Computed values

Ga₂O₅Ti [P2₁], valence-band holes / HSE06 with spin–orbit coupling / Seebeck coefficient at 600 K (doping 1e+18 per cm³): 714 μV/K / Seebeck coefficient at 600 K (doping 1e+19 per cm³): 516 μV/K / Seebeck coefficient at 600 K (doping 1e+20 per cm³): 322 μV/K / Seebeck coefficient at 600 K (doping 1e+21 per cm³): 153 μV/K
Ag₂BaS₂Se₂Sn [C2], n-type conduction / HSE06 with spin–orbit coupling / Seebeck coefficient at 600 K (doping 1e+18 per cm³): -428 μV/K / Seebeck coefficient at 600 K (doping 1e+19 per cm³): -236 μV/K / Seebeck coefficient at 600 K (doping 1e+20 per cm³): -85 μV/K
CuAlTeSe [Cc], holes / r2SCAN with spin–orbit coupling / Seebeck coefficient at 600 K (doping 1e+18 per cm³): 592 μV/K / Seebeck coefficient at 600 K (doping 1e+19 per cm³): 397 μV/K / Seebeck coefficient at 600 K (doping 1e+20 per cm³): 227 μV/K / Seebeck coefficient at 600 K (doping 1e+21 per cm³): 116 μV/K
F₇SbZn [Imma], valence-band holes / HSE06 with spin–orbit coupling / Seebeck coefficient at 600 K (doping 1e+18 per cm³): 692 μV/K / Seebeck coefficient at 600 K (doping 1e+19 per cm³): 494 μV/K / Seebeck coefficient at 600 K (doping 1e+20 per cm³): 299 μV/K / Seebeck coefficient at 600 K (doping 1e+21 per cm³): 121 μV/K
Bi₄O₁₂Ti₃ [Cc], n-type conduction / r2SCAN with spin–orbit coupling / Seebeck coefficient at 600 K (doping 1e+18 per cm³): -572 μV/K / Seebeck coefficient at 600 K (doping 1e+19 per cm³): -374 μV/K / Seebeck coefficient at 600 K (doping 1e+20 per cm³): -183 μV/K / Seebeck coefficient at 600 K (doping 1e+21 per cm³): -70 μV/K
SnSr₄Te₅ [I4/mmm], n-type conduction / HSE06 with spin–orbit coupling / Seebeck coefficient at 600 K (doping 1e+18 per cm³): -477 μV/K / Seebeck coefficient at 600 K (doping 1e+19 per cm³): -282 μV/K / Seebeck coefficient at 600 K (doping 1e+20 per cm³): -125 μV/K / Seebeck coefficient at 600 K (doping 1e+21 per cm³): -56 μV/K
RhAs2 [P21/c], electrons / HSE06 with spin–orbit coupling / Seebeck coefficient at 600 K (doping 1e+18 per cm³): -648 μV/K / Seebeck coefficient at 600 K (doping 1e+19 per cm³): -528 μV/K / Seebeck coefficient at 600 K (doping 1e+20 per cm³): -336 μV/K / Seebeck coefficient at 600 K (doping 1e+21 per cm³): -159 μV/K
F₈Ge₂Zr [C2/m], valence-band holes / HSE06 with spin–orbit coupling / Seebeck coefficient at 600 K (doping 1e+18 per cm³): 774 μV/K / Seebeck coefficient at 600 K (doping 1e+19 per cm³): 576 μV/K / Seebeck coefficient at 600 K (doping 1e+20 per cm³): 378 μV/K / Seebeck coefficient at 600 K (doping 1e+21 per cm³): 183 μV/K
ordered CaSe₀.₅S₀.₅ [R3̄m], n-type conduction / r2SCAN with spin–orbit coupling / Seebeck coefficient at 600 K (doping 1e+18 per cm³): -590 μV/K / Seebeck coefficient at 600 K (doping 1e+19 per cm³): -392 μV/K / Seebeck coefficient at 600 K (doping 1e+20 per cm³): -203 μV/K / Seebeck coefficient at 600 K (doping 1e+21 per cm³): -65 μV/K
C₂H₂N₈O₃Pb [C2/c], valence-band holes / HSE06 with spin–orbit coupling / Seebeck coefficient at 600 K (doping 1e+18 per cm³): 769 μV/K / Seebeck coefficient at 600 K (doping 1e+19 per cm³): 570 μV/K / Seebeck coefficient at 600 K (doping 1e+20 per cm³): 371 μV/K / Seebeck coefficient at 600 K (doping 1e+21 per cm³): 169 μV/K
HoBi2O4Cl [P4/mmm], electrons / r2SCAN with spin–orbit coupling / Seebeck coefficient at 600 K (doping 1e+18 per cm³): -438 μV/K / Seebeck coefficient at 600 K (doping 1e+19 per cm³): -245 μV/K / Seebeck coefficient at 600 K (doping 1e+20 per cm³): -90 μV/K
LiAlGe [F-43m], electrons / r2SCAN with spin–orbit coupling (remark: The undoped crystal's own electrons and holes change the coefficient by 10 μV/K or more up to 10¹⁸ per cm³ at 300 K, up to 10¹⁹ at 600 K and up to 10²⁰ at 900 K, and the second set's often at heavier doping and lower temperature too. Those values, of which some even have their sign reversed, hang on the gap, and on giving electrons and holes the same relaxation time. r2SCAN usually makes a gap too narrow. HSE06 gives these bands a gap of 0.35 eV) / Seebeck coefficient at 600 K (doping 1e+18 per cm³): -37 μV/K / Seebeck coefficient at 600 K (doping 1e+19 per cm³): -238 μV/K / Seebeck coefficient at 600 K (doping 1e+20 per cm³): -146 μV/K / Seebeck coefficient at 600 K (doping 1e+21 per cm³): -46 μV/K
Ba3Sr2CaTe6 [C2/m], holes / r2SCAN with spin–orbit coupling / Seebeck coefficient at 600 K (doping 1e+18 per cm³): 565 μV/K / Seebeck coefficient at 600 K (doping 1e+19 per cm³): 368 μV/K / Seebeck coefficient at 600 K (doping 1e+20 per cm³): 184 μV/K / Seebeck coefficient at 600 K (doping 1e+21 per cm³): 56 μV/K
cubic antiperovskite NPSr₃, valence-band holes / HSE06 with spin–orbit coupling / Seebeck coefficient at 600 K (doping 1e+18 per cm³): 582 μV/K / Seebeck coefficient at 600 K (doping 1e+19 per cm³): 385 μV/K / Seebeck coefficient at 600 K (doping 1e+20 per cm³): 199 μV/K / Seebeck coefficient at 600 K (doping 1e+21 per cm³): 73 μV/K
BiLaOSe₂ [P4/nmm], valence-band holes / HSE06 with spin–orbit coupling / Seebeck coefficient at 600 K (doping 1e+18 per cm³): 83 μV/K / Seebeck coefficient at 600 K (doping 1e+19 per cm³): 340 μV/K / Seebeck coefficient at 600 K (doping 1e+20 per cm³): 162 μV/K / Seebeck coefficient at 600 K (doping 1e+21 per cm³): 86 μV/K
Bi₂O₃ [P4̄2₁c], n-type conduction / r2SCAN with spin–orbit coupling / Seebeck coefficient at 600 K (doping 1e+18 per cm³): -459 μV/K / Seebeck coefficient at 600 K (doping 1e+19 per cm³): -265 μV/K / Seebeck coefficient at 600 K (doping 1e+20 per cm³): -101 μV/K